1. monoclinic hafnium(IV) oxide, (S_O + S_O) complex, charge +1, spin 1/2, on the O site with 3 Hf at a mean 2.08 Å and the O site with 3 Hf at a mean 2.08 Å, about C1 symmetry, nucleus: O with 4 Hf at 2.08 to 2.27 Å, 6.97 Å from the atom with the most spin: PBEsol on HSE06 geometries (remark: this charge is never the stable one) ¹⁷O Fermi contact term -6.36 MHz, anisotropic ¹⁷O hyperfine coupling constant b (A∥ = a + 2b) -1.76 MHz, ¹⁷O quadrupole coupling constant 0.76 MHz, integrated spin magnetization in the atom's Voronoi volume 0.012 electrons